Simulation summary

r²SCAN gives a CsLaTh2O6(010) slab (space group P21/m, monoclinic) a semilocal ionisation energy of 3.46 eV and a semilocal electron affinity of -0.05 eV.
r²SCAN+rVV10 gives an InAlWO6(11-20) slab (space group P321, trigonal) (remark: from the mean of two faces 0.6 eV apart; about 0.8 eV more on a face of like energy) a semilocal ionisation energy of 7.06 eV and a semilocal electron affinity of 3.91 eV.
r²SCAN+rVV10 gives the (010) surface of InGaS3 (space group Pnnm) a semilocal ionisation energy of 6.97 eV and a semilocal electron affinity of 4.76 eV.
r²SCAN+rVV10 predicts that an In(NO3)(OH)F(001) slab (space group C2/m, monoclinic) (atoms: as cut) has a semilocal ionisation energy of 8.62 eV and a semilocal electron affinity of 4.81 eV.
r²SCAN+rVV10 predicts that a Ra2CdO3(001) slab (space group Immm, orthorhombic) (remark: about 0.7 eV more on a face of like energy; the crystal distorts in a learned potential) has a semilocal ionisation energy of 2.77 eV and a semilocal electron affinity of 1.91 eV.
r²SCAN+rVV10 gives a Ti4V2O13(001) slab (space group C2/m, monoclinic) a semilocal ionisation energy of 9.16 eV and a semilocal electron affinity of 7.10 eV.
r²SCAN+rVV10 gives a Na2Cr2O7(0001) slab (space group P-3, trigonal) a semilocal ionisation energy of 8.84 eV and a semilocal electron affinity of 7.07 eV.
r²SCAN gives the (010) surface of DyTaO4 (space group C2/c) (against: InP) (remark: 4f levels left out) a semilocal ionisation energy of 7.87 eV and a semilocal electron affinity of 3.24 eV.